Calculated properties

- a-InGaZnO₄ terminated by OH at an areal density of 6.9 nm⁻², band of the bend of OH bonded to Ga and In (the 2nd highest in wavenumber of 3 such; one mode per cell) at the reacting site after the step O-H* + O-SiH2(NEt2)* → (O)2SiH2* + HNEt2 (earlier: SiH2(NEt2)2 binds at O-H and loses NEt2 as HNEt2), lateral cell size 1.2 nm²: r2SCAN+rVV10 (remark: not checked against measurements; one small patch, and a learned potential made the glass; the product may have lower forms) per-cell infrared absorption intensity for light polarized normal to the surface 42 km/mol
- Bi solute at the Σ17 (530)[001] symmetrical tilt GB in bcc Mo, solute coverage of one atom per 0.87 nm²: DFT (PBEsol) (remark: only its sign in r2SCAN was checked against measurements) change in Griffith work of interfacial separation per solute atom (Rice-Wang, negative if embrittling), solute kept at the site where cleavage finds it -2.16 eV
- Pca2_1 ZrO₂ (100) slab in vacuum (6 cation layers), polar c axis, coverage of 2 H₂O per 26 Å² on each face: r2SCAN+rVV10 (remark: this method missed its lab check; the bare film is only metastable) ΔE_ads per H₂O vs. the bare slab (exothermic if negative) -1.490 eV
- amorphous Ga-Zn oxide (Ga:Zn = 1:5), Zn atom (neighbours O at 1.80, 1.84 and 2.06 Å; nearest metal Ga at 2.75 Å; 2.06 Å from the defect) at an O vacancy (charge +2; the missing O was bonded to 1 Ga and 3 Zn; nearest metals Ga at 2.0 Å, Zn at 2.1 Å, Zn at 2.6 Å, Zn at 2.7 Å and Ga at 3.2 Å): DFT (r2SCAN) (remark: such values missed their lab check; a learned potential made the glass; the sign means little, as η is near 1) C_Q (e²qQ/h) of ⁶⁷Zn 51.4 MHz, ηQ 0.94
- Al₂O₃ (amorphous, 7.2 surface OH per nm²), surface O atom (bonded to Al, and to Si of the adsorbate; level with the adsorbate-free surface's top heavy atom) beside the adsorbed product of the step O-H* + Si2Cl6 → O-Si(SiCl3)Cl2* + HCl (SiCl3 = trichlorosilyl), adsorbate coverage of 0.90 per nm²: PBEsol ΔSCF on r2SCAN+rVV10 geometries (remark: its lab check passed, but had no case like this; one small patch, and a learned potential made the glass; the surface is metastable, as it has a lower form; the product may have lower forms) binding energy Eb of the oxygen 1s level with respect to the vacuum level of the surface without adsorbates (calibrated to one measured line) 536.20 eV, O 1s chemical shift referenced to the substrate's own O 1s line 0.16 eV
- CH₃CCC(CH₃)O* dissociation to CH₃CCCCH₃* + O* on the CoSi₂(110) surface exposing both Co and Si: harmonic transition-state theory on optB88-vdW//rev-vdW-DF2 (remark: the same calculation in rev-vdW-DF2 missed its lab check on barriers; the saddle has no imaginary mode on a rigid slab) log10 of the forward rate constant in s⁻¹ at 200 °C 3.7, log10 of the forward rate constant in s⁻¹ at 300 °C 5.2, log10 of the forward rate constant in s⁻¹ at 400 °C 6.2, log10(k_rev/s⁻¹) at 300 °C, per site at unit coverages -2.6, log10 of the probability of reaction per surface impingement from the gas at 300 °C 0.0
- amorphous In-Ga-O with In:Ga = 1:2, O atom (bonded to 1 In and 2 Ga; to 2 In and 2 Ga without the defect; 3.12 Å from the defect) at interstitial H (charge +1; as a hydroxyl; nearest metals Ga at 2.3 Å, In at 2.7 Å, Ga at 3.1 Å, In at 3.3 Å and Ga at 3.3 Å): LAK on r2SCAN geometries (remark: such values missed their lab check; a learned potential made the glass) C_Q(¹⁷O) 3.00 MHz
- Σ3 (112)[11̄0] symmetric tilt CSL boundary in CsCl-type IrAl with Ir substituted by Ta, solute coverage of one atom per 0.88 nm²: RPBE (remark: not checked against measurements) minimum segregation energy over all sites, relative to a substitutional site in bulk IrAl (negative if bound) -1.04 eV